SnCoLi₂O₄ (C2, no. 5) by r2SCAN+U → cobalt electric field gradient (Vzz) -12.9 ×10²¹ V/m², EFG asymmetry parameter η at the Co site 0.41, magnitude of the Co quadrupole coupling constant 131 MHz, frequency of the uppermost Co NQR line 27.6 MHz, tin electric field gradient (Vzz) -13.2 ×10²¹ V/m², EFG asymmetry parameter η at the Sn site 0.00
Ga₆Mg₂Sc (P6/mmm, no. 191) by r2SCAN meta-GGA → scandium electric field gradient (Vzz) -1.85 ×10²¹ V/m², EFG asymmetry parameter η at the Sc site 0.00, magnitude of the Sc quadrupole coupling constant 9.82 MHz, frequency of the uppermost Sc NQR line 2.11 MHz, magnesium electric field gradient (Vzz) -0.38 ×10²¹ V/m², EFG asymmetry parameter η at the Mg site 0.00
Bi₂ZnHf₆ (P6̄2m, no. 189) by r2SCAN meta-GGA → zinc electric field gradient (Vzz) -5.92 ×10²¹ V/m², EFG asymmetry parameter η at the Zn site 0.00, magnitude of the Zn quadrupole coupling constant 17.5 MHz, frequency of the uppermost Zn NQR line 5.24 MHz, bismuth electric field gradient (Vzz) 6.12 ×10²¹ V/m², EFG asymmetry parameter η at the Bi site 0.00
PtAgBr₂F₄ (C2/m, no. 12) by r2SCAN meta-GGA → fluorine electric field gradient (Vzz) 23.3 ×10²¹ V/m², EFG asymmetry parameter η at the F site 0.08
Cu₃Ca₂SrBaTlO₉ (Pm, no. 6) by r2SCAN meta-GGA → strontium electric field gradient (Vzz) -4.47 ×10²¹ V/m², EFG asymmetry parameter η at the Sr site 0.02, magnitude of the Sr quadrupole coupling constant 33.0 MHz, frequency of the uppermost Sr NQR line 5.50 MHz
MgTlKBr₆ (P3̄1c, no. 163) by r2SCAN+rVV10 → magnesium electric field gradient (Vzz) -0.063 ×10²¹ V/m², EFG asymmetry parameter η at the Mg site 0.00, magnitude of the Mg quadrupole coupling constant 0.303 MHz, frequency of the uppermost Mg NQR line 0.091 MHz, bromine electric field gradient (Vzz) 24.3 ×10²¹ V/m², EFG asymmetry parameter η at the Br site 0.74
SrNiN3 (C2/m) by r2SCAN meta-GGA → strontium electric field gradient (Vzz) -4.76 ×10²¹ V/m², EFG asymmetry parameter η at the Sr site 0.11, magnitude of the Sr quadrupole coupling constant 35.1 MHz, frequency of the uppermost Sr NQR line 5.84 MHz, nickel electric field gradient (Vzz) 7.26 ×10²¹ V/m², EFG asymmetry parameter η at the Ni site 0.36
CdCaI₄ (C2/m, no. 12) by r2SCAN+rVV10 → calcium electric field gradient (Vzz) 0.36 ×10²¹ V/m², EFG asymmetry parameter η at the Ca site 0.80, magnitude of the Ca quadrupole coupling constant 0.356 MHz, frequency of the uppermost Ca NQR line 0.071 MHz, cadmium electric field gradient (Vzz) 0.69 ×10²¹ V/m², EFG asymmetry parameter η at the Cd site 0.42
Rb4Ag2BiAs (Amm2) by r2SCAN+rVV10 → arsenic electric field gradient (Vzz) -6.49 ×10²¹ V/m², EFG asymmetry parameter η at the As site 0.95, magnitude of the As quadrupole coupling constant 48.8 MHz, frequency of the uppermost As NQR line 27.8 MHz
ZrAg₂Fr₂Se₄ (C222, no. 21) by r2SCAN+rVV10 → selenium electric field gradient (Vzz) 11.1 ×10²¹ V/m², EFG asymmetry parameter η at the Se site 0.70
SnPd₄Sr₂Si₃ (P4̄m2, no. 115) by r2SCAN meta-GGA → strontium electric field gradient (Vzz) 2.20 ×10²¹ V/m², EFG asymmetry parameter η at the Sr site 0.17, magnitude of the Sr quadrupole coupling constant 16.3 MHz, frequency of the uppermost Sr NQR line 2.70 MHz, tin electric field gradient (Vzz) -18.4 ×10²¹ V/m², EFG asymmetry parameter η at the Sn site 0.00
In₂CrTi₃C₂ (P3m1, no. 156) by r2SCAN meta-GGA → chromium electric field gradient (Vzz) 1.56 ×10²¹ V/m², EFG asymmetry parameter η at the Cr site 0.00, magnitude of the Cr quadrupole coupling constant 5.66 MHz, frequency of the uppermost Cr NQR line 2.83 MHz
TiBeKS₃ (Cmcm, no. 63) by r2SCAN meta-GGA → potassium electric field gradient (Vzz) -1.37 ×10²¹ V/m², EFG asymmetry parameter η at the K site 0.85, magnitude of the K quadrupole coupling constant 2.00 MHz, frequency of the uppermost K NQR line 1.11 MHz, beryllium electric field gradient (Vzz) -0.20 ×10²¹ V/m², EFG asymmetry parameter η at the Be site 0.64
Cs₅P₂I (I4/mcm, no. 140) by r2SCAN+rVV10 → phosphorus electric field gradient (Vzz) 10.4 ×10²¹ V/m², EFG asymmetry parameter η at the P site 0.08, iodine electric field gradient (Vzz) 3.06 ×10²¹ V/m², EFG asymmetry parameter η at the I site 0.00, magnitude of the I quadrupole coupling constant 50.9 MHz, frequency of the uppermost I NQR line 15.3 MHz
Zn₆PtRh (Fmmm, no. 69) by r2SCAN meta-GGA → rhodium electric field gradient (Vzz) -4.64 ×10²¹ V/m², EFG asymmetry parameter η at the Rh site 0.86
AuCr2HS4 (P-6m2) by r2SCAN meta-GGA → chromium electric field gradient (Vzz) 1.33 ×10²¹ V/m², EFG asymmetry parameter η at the Cr site 0.00, magnitude of the Cr quadrupole coupling constant 4.83 MHz, frequency of the uppermost Cr NQR line 2.42 MHz, hydrogen electric field gradient (Vzz) 0.41 ×10²¹ V/m², EFG asymmetry parameter η at the H site 0.00
MgAl₂P₃O₁₂ (Cc, no. 9) by r2SCAN meta-GGA → magnesium electric field gradient (Vzz) 1.46 ×10²¹ V/m², EFG asymmetry parameter η at the Mg site 0.74, magnitude of the Mg quadrupole coupling constant 7.01 MHz, frequency of the uppermost Mg NQR line 1.93 MHz
Rb₂UP₂O₈ (P3̄, no. 147) by r2SCAN+U → rubidium electric field gradient (Vzz) -4.01 ×10²¹ V/m², EFG asymmetry parameter η at the Rb site 0.07, magnitude of the Rb quadrupole coupling constant 12.9 MHz, frequency of the uppermost Rb NQR line 6.47 MHz, phosphorus electric field gradient (Vzz) -2.74 ×10²¹ V/m², EFG asymmetry parameter η at the P site 0.07
USrKCl₆ (P3̄1c, no. 163) by r2SCAN+U → potassium electric field gradient (Vzz) 0.37 ×10²¹ V/m², EFG asymmetry parameter η at the K site 0.00, magnitude of the K quadrupole coupling constant 0.539 MHz, frequency of the uppermost K NQR line 0.269 MHz, strontium electric field gradient (Vzz) 2.21 ×10²¹ V/m², EFG asymmetry parameter η at the Sr site 0.00
CuPt₅Mg₆ (P2/m, no. 10) by r2SCAN meta-GGA → copper electric field gradient (Vzz) 3.32 ×10²¹ V/m², EFG asymmetry parameter η at the Cu site 0.62, magnitude of the Cu quadrupole coupling constant 17.7 MHz, frequency of the uppermost Cu NQR line 9.39 MHz
MnCu₂GeTe₂S₂ (C2, no. 5) by r2SCAN meta-GGA → tellurium electric field gradient (Vzz) 49.2 ×10²¹ V/m², EFG asymmetry parameter η at the Te site 0.04, sulfur electric field gradient (Vzz) 12.0 ×10²¹ V/m², EFG asymmetry parameter η at the S site 0.08, magnitude of the S quadrupole coupling constant 20.1 MHz, frequency of the uppermost S NQR line 10.0 MHz
In₁₆Co₃Y₄ (P4/mmm, no. 123) by r2SCAN meta-GGA → yttrium electric field gradient (Vzz) -1.79 ×10²¹ V/m², EFG asymmetry parameter η at the Y site 0.83
Sn₃CaTe₄ (Cmmm, no. 65) by r2SCAN+rVV10 → calcium electric field gradient (Vzz) -0.055 ×10²¹ V/m², EFG asymmetry parameter η at the Ca site 0.12, magnitude of the Ca quadrupole coupling constant 0.054 MHz, frequency of the uppermost Ca NQR line 0.012 MHz
Zn₂Rh₂Ba (I4/mmm, no. 139) by r2SCAN meta-GGA → barium electric field gradient (Vzz) -9.42 ×10²¹ V/m², EFG asymmetry parameter η at the Ba site 0.00, magnitude of the Ba quadrupole coupling constant 53.7 MHz, frequency of the uppermost Ba NQR line 26.9 MHz, rhodium electric field gradient (Vzz) 5.56 ×10²¹ V/m², EFG asymmetry parameter η at the Rh site 0.00